Simulation summary

RPBE at r2SCAN's lattice gives a defect pair of a carbon-on-arsenic substitution and a selenium-on-arsenic substitution in zinc-blende gallium(III) arsenide (charge 0, Cs symmetry) a ⟨d(C–Ga)⟩ (defect C, 4 neighbors, 64-site cell, 1 k-point) of 2.047 Å.